Simulation summary

DFT (PBEsol) predicts that magnesium metastannate (P2_1/m) (remark: doubtful: it includes the strain energy of another functional's geometry) has a formation energy of -1.78 eV per atom.